With rev-vdW-DF2, we obtain for the reaction Ru(Me-amd)2(CO)2* → Ru(CH3NC(CH3)NCH2)(Me-amd)(CO)2* + H* on Ru(10-15) precovered with 5.9 NH per nm² (1.69 nm² cell, Me-amd: N,N'-dimethylacetamidinate) (remark: this method missed its lab check on clean surfaces' barriers; the layer rearranges into a higher form than its reference, and a lower one may exist; the search may have missed a lower arrangement of the layer) an E_TS − E_IS, with the adsorbed reactant as initial state of 0.73 eV, an apparent activation energy relative to the gas-phase reactant of -2.15 eV and a change in transition-state energy from the clean surface, with both energies relative to the gas of 2.78 eV. With HSE06 hybrid DFT, we obtain for the Si_{Y}–Al_{Y} complex in C-type O3Y2 (in its lowest form at each charge) (remark: not checked against measurements) a relaxation volume of the defect with charge -1, electron chemical potential at the VBM of -7.8 Å3, a trace of the relaxation volume tensor for q = -1, E_F at the CBM of -12.4 Å3, a lowest (most negative or least positive) strain derivative of the formation energy among defect orientations, (001) biaxial tension, charge state -1, Fermi level at the valence band maximum of 44 meV/%, a biaxial strain coefficient of the defect formation energy ((001) plane, tensile positive), highest value over all orientations, charge state -1, Fermi energy at the valence-band edge of 96 meV/%, a strain derivative of the defect formation energy for uniaxial stress along [110] (tensile strain positive), charge state -1, E_F at the VBM, minimum over defect orientations of -2 meV/% and an upper limit over orientations of the formation energy vs. tensile strain slope, uniaxial stress along [110], charge -1, Fermi energy at the valence band edge of 68 meV/%. Calculations on F on O's site in amorphous In-Ga-Zn oxide (In:Ga:Zn = 5:1:3) (at an O site originally bonded to Ga at 1.79 Å, Zn at 1.88 Å, In at 2.10 Å) with HSE06 hybrid DFT (remark: a learned potential made the glass; not checked against measurements; one site in one model) yield a Fermi level, counted upwards from the conduction band minimum, at which the ion takes two electrons and parts into a neutral O vacancy and a distant ion (charge +1) of 0.70 eV. Calculations on the V_{C}–Sc_{Si} complex in 4H-CSi (4H polytype, charge 0, spin 1/2, on the hexagonal site of C and the quasi-cubic site of Si, about Cs symmetry) with r2SCAN on HSE06 geometries yield a N↑ − N↓ summed over all C atoms of 0.25 electrons, a N↑ − N↓ summed over all Sc atoms of 0.15 electrons and a N↑ − N↓ summed over all Si atoms of 0.60 electrons. With r2SCAN molecular dynamics, we obtain for the recoil ejection of SiF from the surface of F-terminated Si(100)-(2×1) (one F per dimer atom) (kick 50° from the outward normal at a random open azimuth to the group SiF as a whole, which has 3 Si-Si bonds to the surface and whose Si lies 1.51 Å below the highest atom, 1.18 nm² cell at 0 K, one trajectory after a recoil of 7.925 eV, the departing fragment being the kicked atoms with any ligands that hung on them, less any that have broken away) (remark: may be off, as the trajectory didn't conserve energy well) a total on-site magnetic moment of the departing fragment's atoms at 226.94 fs of 0.00 Bohr magnetons and a total on-site magnetic moment of the departing fragment's atoms at 282.51 fs of 0.00 Bohr magnetons. With optB88-vdW//rev-vdW-DF2, we obtain for the splitting of surface-bound IrF6 into surface-bound IrF5 and F on the Al/Ir-terminated (110) face of IrAl already carrying 2.9 CH3CH(CH2)CH3 adsorbates per square nanometer (1.02 nm² cell) (remark: the same calculation in rev-vdW-DF2 missed its lab check on clean surfaces' barriers) an E_TS − E_IS, with the adsorbed reactant as initial state of 0.13 eV. With DFT (PBEsol), we obtain for the band of the O-H stretch of OH bonded to Ga (one mode per cell) at the reacting site before the step O-H* + WF6 → O-WF5* + HF on amorphous InGaZnO4 with 6.9 OH per nm² (1.2 nm² cell) (remark: such values missed their lab check in r2SCAN+rVV10; one small patch, and a learned potential made the glass) a wave number (harmonic) of 3717 cm⁻¹. With G0W0@ωB97X-D3(BJ)//ωB97X-D3(BJ), we obtain for gaseous MoH(CO)4 (name: tetracarbonylhydridomolybdenum) (remark: not checked against measurements) a binding energy of occupied level 1 counted down from the HOMO, degenerate levels counted once of 7.8 eV, a binding energy of occupied level 2 counted down from the HOMO, degenerate levels counted once of 8.0 eV, a binding energy of occupied level 3 counted down from the HOMO, degenerate levels counted once of 8.3 eV, a binding energy of occupied level 4 counted down from the HOMO, degenerate levels counted once of 8.5 eV, a binding energy of occupied level 5 counted down from the HOMO, degenerate levels counted once of 11.1 eV and a binding energy of occupied level 6 counted down from the HOMO, degenerate levels counted once of 13.7 eV. Calculations on the band of the bend of OH bonded to Si (the lower in wavenumber of 2 such; one mode per cell) at the reacting site after the step O-SiMe3* + ZrCp(NMe2)3 → O-Zr(C5H5)(NMe2)2* + SiMe3(NMe2) (earlier: SiMe3(NMe2) binds at O-H and loses NMe2 as HNMe2) on α-cristobalite SiO2(101) with 4.9 single silanols per nm² (1.6 nm² cell) with r2SCAN+rVV10 (remark: not checked against measurements; the product may have lower forms) yield an integrated IR absorption intensity per cell, polarised along the surface normal of 3.2 km/mol. With r2SCAN+rVV10, we obtain for one N2 molecule in amorphous ZrSiO4 (at one cell's bottleneck, in a ring of 1 Zr, 6 Si and 7 O atoms, centred 1.69 Å from the nearest atom of the undisturbed glass, closest contact N to O 2.46 Å) (remark: not checked against measurements; a learned potential made the glass) an activation energy for permeation, from the gas phase to the top of the easiest path through the glass of 1.93 eV, an E_TS − E_min for diffusion (TS: highest point of the easiest path through the glass, min: lowest-energy site) of 2.18 eV and a zero-point contribution to the permeation barrier of 0.07 eV. Calculations on a kink on the close-packed B-type step (triangular microfacet) on the (111) surface of Rh (Fm-3m) (unreconstructed, from the vicinal (17 19 9) surface with kinks 12.0 Å apart and terraces 7.7 Å wide) with r2SCAN+rVV10 on rescaled PBEsol geometries (remark: this method missed its lab check; run without spin, though a magnetic state lies lower) yield a formation energy per kink of 284 meV, an estimated mean separation of thermally excited kinks (25 °C, independent-kink approximation) of 8500 nm, an estimated mean separation of thermally excited kinks (200 °C, independent-kink approximation) of 140 nm and an estimated mean separation of thermally excited kinks (400 °C, independent-kink approximation) of 18 nm. With HSE06 hybrid DFT, we obtain for Ge_{Cd} in ordered Mg0.75Cd0.25Te (P-43m) (an ordered alloy, with the pure elements as reservoirs) (remark: not checked against measurements) a formation energy with the Fermi level at midgap of 1.85 eV, a ground-state defect charge for E_F − E_V = E_g/2 of 0.00 e, a formation energy at the VBM for charge state +2 of 0.15 eV, a formation energy at the VBM for charge state +1 of 0.81 eV and a formation energy at the VBM for charge state 0 of 1.85 eV. Calculations on one impact of a neutral 50 eV Ne atom on clean m-HfO2(-111) (incident along the normal, on a line that passes 0.80 Å from O 1.2 Å below the top and 1.59 Å from Hf 1.2 Å below the top, slab at 0 K, depths below the host's highest atom, negative above it) with r2SCAN molecular dynamics (remark: one trajectory, not a mean) yield a distance from the projectile to the nearest atom at 16.7 fs of 1.44 Å, a distance from the projectile to the nearest atom at 22.2 fs of 1.77 Å, a distance from the projectile to the nearest atom at 93.9 fs of 2.26 Å, a distance from the projectile to the nearest atom at 212.1 fs of 2.00 Å, a distance from the projectile to the nearest atom at 327.9 fs of 2.16 Å and a distance from the projectile to the nearest atom at 513.9 fs of 2.22 Å. Calculations on the dissociation of adsorbed Ta(CH3)3Cl2 into adsorbed Ta(CH3)2Cl2 and CH3 on Si-terminated TaSi2(10-12) with 7.9 preadsorbed Cl atoms per nm² (1.53 nm² cell) with rev-vdW-DF2 (remark: this method missed its lab check on clean surfaces' barriers; the surface itself rearranges; counts from the reactant's rearranged layer; the top may be too high, as its layer is in a higher form than the reactant's; may include a further rebuilding of the surface; DFT didn't follow the whole path) yield an apparent activation energy relative to the gas-phase reactant of 0.49 eV. With HSE06 hybrid DFT, we obtain for the N_{O}–Mo_{In} complex in cubic In2O3 (charge +1, spin 1/2, on the In site with 6 O at a mean 2.19 Å, about C1 symmetry, nucleus: In with 6 O at 2.12 to 2.24 Å, 3.95 Å from the atom with the most spin) (remark: the isotropic part lacks core polarization) a ¹¹⁵In HFC tensor principal value closest to zero of 50.8 MHz, a principal ¹¹⁵In hyperfine coupling constant of intermediate magnitude of 50.9 MHz and an A(¹¹⁵In) principal value (largest in magnitude) of 56.0 MHz. Calculations on Sr single atom on pristine 1T-phase SnS2 monolayer, free-standing with RPBE on r2SCAN+rVV10 geometries (remark: the same calculation in r2SCAN+rVV10 missed its lab check; may not be converged) yield a transition-state energy for penetration relative to the free atom of -1.46 eV. With r2SCAN ΔSCF on r2SCAN+rVV10 geometries, we obtain for an N atom (in C6H18N3Zr; bonded to 2 C and Zr; one of 3 alike) of the adsorbed product of the step Ge-H* + Zr(NMe2)4 → Ge-Zr(NMe2)3* + HNMe2 on H-terminated Ge(100)-(2×1) (one H per dimer atom) (coverage 0.78 per nm²) (remark: not checked against measurements; the product may have lower forms) a N 1s BE shift vs. N bonded to 2 C and Zr in TDMAZ vapor of 0.06 eV, a nitrogen 1s binding-energy shift due to initial-state effects, relative to N bonded to 2 C and Zr in an isolated TDMAZr molecule of 1.43 eV and a ΔBE_FS(N 1s) vs. N bonded to 2 C and Zr in gas-phase Zr(N(CH3)2)4 of -1.37 eV. Calculations on the reaction Al-N + H2S → Al-SH + H-N of one molecule with one Al-N bond in amorphous-phase AlN (at one 1.81 Å bond picked for a low transition state and for a low product, with the attacked Al bonded to 4 N, and the leaving N to 4 Al at angles of 86°, 109° and 126° to the bond) with transition-state theory on r2SCAN+rVV10 (remark: not checked against measurements; a learned potential made the glass; other bonds change too; the search is unsure in glasses with a metal; the attacked bond doesn't fully break; no tunnelling or back reaction) yield a log₁₀ k (k in s⁻¹, from the reactant complex, 400 °C) of 9.2, a decadic logarithm of the rate in s⁻¹, normalised per bond, with the dissolved molecules in equilibrium with 1 bar of gas at 400 °C of -10.4, a log₁₀ k (k in s⁻¹, from the reactant complex, 900 °C) of 10.9 and a decadic logarithm of the rate in s⁻¹, normalised per bond, with the dissolved molecules in equilibrium with 1 bar of gas at 900 °C of -4.1. Calculations on a surface Ga atom (bonded to 3 N, and to O of the adsorbate; level with the adsorbate-free surface's top heavy atom) beside intact adsorbed acetylacetone (enol) on GaN(10-10) (clean surface) (coverage 1.01 per nm²) with PBEsol ΔSCF on r2SCAN+rVV10 geometries (remark: its lab check passed, but had no case like this; its calibration, in a metal, may not carry over; at best metastable, as a reacted form is lower) yield a binding energy E_b of the gallium 2p3/2 level with respect to the vacuum level of the surface without adsorbates (calibrated to one measured line) of 1121.76 eV. With PBEsol on r2SCAN geometries, we obtain for vacancy-assisted lanthanum migration in CHf (Fm-3m) (on Hf's site, paired with a vacancy of Hf, rich limits set by the pure elements or spontaneous vacancies, ignoring other compounds) (remark: the same calculation in r2SCAN missed its lab check; an upper bound; a lower path may be missing; diffusion in real samples may be far faster) a Q with thermal equilibrium vacancies (Hf-rich limit) of 10.36 eV and a Q with thermal equilibrium vacancies (C-rich limit) of 9.14 eV. Calculations on the band of the bend of OH bonded to three La (mixed with the bend of OH bonded to Hf and two La; the 2nd highest in wavenumber of 4 such; 2 modes per cell) at the reacting site before the step O-H* + O-HfCl3* → (O)2HfCl2* + HCl (earlier: HfCl4 binds at O-H and loses Cl as HCl) on (0001)-oriented hexagonal La2O3 with a hydroxylated surface (OH coverage: 10.0 nm⁻²) (1.2 nm² cell) with r2SCAN+rVV10 (remark: not checked against measurements; one of several forms of this termination) yield an integrated IR absorption intensity per cell, polarised along the surface normal of 0.2 km/mol. With HSE06 hybrid DFT, we obtain for the Fe_{Ga}–C_{O} complex in beta-Ga2O3 (C2/m) (charge +3, spin 2, on the Ga site with 6 O at a mean 2.00 Å and the O site with 3 Ga at a mean 1.87 Å, about Cs symmetry, nucleus: C with 3 O at 1.29 Å and 1 Fe at 2.49 Å, part of the defect, 2.49 Å from the atom with the most spin) an A(¹³C) principal value (smallest in magnitude) of 1.22 MHz, an intermediate-magnitude principal value of the ¹³C hyperfine tensor of -1.57 MHz, a ¹³C hyperfine tensor eigenvalue with the largest absolute value of -1.69 MHz and a core-polarization contribution to the ¹³C isotropic hyperfine coupling constant of 0.32 MHz. Calculations on one O atom captured by the Ti monovacancy in RuTi (Pm-3m) (O next to 1 Ru and 4 Ti, one Ru atom moved from its own site to a site of Ti) with PBEsol on rescaled r2SCAN geometries (remark: not checked against measurements) yield a binding energy of interstitial oxygen to the vacancy excluding ZPE (positive for attraction) of 1.30 eV and an O–vacancy binding energy (relative to interstitial O, positive for attraction, with r2SCAN ZPE correction) of 1.30 eV. With r2SCAN meta-GGA, we obtain for an additional Ar atom in a-TaN (in one cell, at the most stable site, with nearby atoms N 2.69, N 2.74, N 2.74, N 2.75, N 2.78, N 2.80, Ta 2.93, Ta 2.94, Ta 2.98, N 3.09, Ta 3.09, Ta 3.10, Ta 3.13, Ta 3.35, Ta 3.36, Ta 3.42 Å away) (remark: a most stable site has a host atom moved to another place, and a lower one may have been missed; a learned potential made the glass) a q_Bader(Ar) of -0.12 e, an estimated partial volume per Ar atom of 16.4 Å3 and a max. host atom displacement (Ta moves most) of 3.21 Å. Calculations on the reaction C2H5* + H* → C2H6(g) (recombinative desorption) at two bonded surface atoms (Ga-C2H5 and P-H) on otherwise clean GaP(110) (1.25 nm² cell) with RPBE//r2SCAN+rVV10 (remark: not checked against measurements) yield a reaction energy ΔE with the products at infinite separation of -0.46 eV, a ΔE_r to the adsorbed state, before desorption of -0.28 eV and a gaseous product desorption energy of -0.18 eV. Calculations on the hydrolytic cleavage of Si(CH3)F2-OSiH3 (model cluster for low-k SiOCH) at its Si–O bond with the aid of H3PO4 in aqueous medium (3 further explicit waters, etchant at 1 mol/L, associative path) with ωB97M-V/SMD//B3LYP-D4 (remark: this method missed its lab check) yield a Δ‡G at 25 °C (greatest increase from the reactants or any preceding local minimum) of 61.1 kJ mol⁻¹, a log10(k_Eyring/s⁻¹) per bond at 25 °C with 1 mol/L etchant of 2.1 and an Eyring log(k_2/M⁻¹ s⁻¹) per bond at 25 °C and infinite dilution of 2.1. Calculations on the Mg_{Al}–La_{Al} complex in alpha-Al2O3 (R-3c) (charge -1, atom: Mg with 6 O at 1.91 to 2.14 Å, part of the defect) with PBEsol ΔSCF on r2SCAN geometries (remark: such values missed their lab check, which had only other elements; the frozen core may make Mg's shifts 10 to 20% too large) yield a Mg 2p core-level binding energy shift relative to substitutional Mg on the Al site in charge state -1 of 0.11 eV. With r2SCAN meta-GGA, we obtain for an O atom (bonded to 2 In and 2 Zn; 3.00 Å from the defect) at an O vacancy holding one H (charge -1; as H on metal; the missing O was bonded to 2 In and 1 Zn; nearest metals In at 1.7 Å, Zn at 1.8 Å, In at 2.6 Å, Zn at 2.8 Å and In at 3.0 Å) in a-InZnO (In:Zn = 1:5) (remark: not checked against measurements; a learned potential made the glass; it may ionize in a larger cell; metals trap two of the electrons, and in HSE06 such forms are almost never as stable as charge +1; without the cell's charged background, about 0.2 eV higher per unit of positive charge; with the core hole its sign may differ) an initial-state O 1s core-level binding energy shift relative to the O average in the defect-free film of 0.22 eV and an initial-state O 1s core-level binding energy shift relative to the same atom in the defect-free structure of -0.35 eV. Calculations on SiH2Cl2* → SiHCl2* + H* on Si-terminated RhSi(011) (MnP type, b < a < c) with 8.8 Cl nm⁻² preadsorbed (1.58 nm² cell) with rev-vdW-DF2 (remark: this method missed its lab check on clean surfaces' barriers; it binds differently on the clean surface) yield a change in transition-state energy from the clean surface, with both energies relative to the gas of 0.96 eV. Calculations on C2H5-precovered Ir(111) (4.8 C2H5 per nm²) with adsorbed Zn(C2H5)2 (1.03 nm² cell) with RPBE//rev-vdW-DF2 (remark: the same calculation in rev-vdW-DF2 missed its lab check on clean surfaces; it may split as it lands; an adsorbed state may be short-lived) yield a weakening of adsorption relative to the clean surface (positive if weaker) of 1.29 eV. Calculations on an O atom (bonded to 2 In and 2 Zn; 3.71 Å from the defect) at an O vacancy holding two H (charge +2; as one H on metal and a hydroxyl; the missing O was bonded to 2 In and 2 Zn; nearest metals Zn at 1.9 Å, In at 2.4 Å, Zn at 2.7 Å, In at 2.7 Å and Zn at 3.1 Å) in a-InZnO (In:Zn = 1:2) with LAK on r2SCAN geometries (remark: such values missed their lab check; a learned potential made the glass) yield a NQCC C_Q for ¹⁷O of 2.51 MHz. Calculations on the ionization of [TiF(H2O)5]²⁺ in water to H⁺ and the conjugate base [TiF(OH)(H2O)4]⁺ with r2SCAN-D4/SMD//B3LYP-D4 with 12 explicit outer waters (remark: the same calculation in ωB97M-V/SMD missed its lab check; the method's mean absolute error on like measurements is 2.6 log units) yield a negative base-10 logarithm of the acid dissociation constant at 25 °C of 1.0.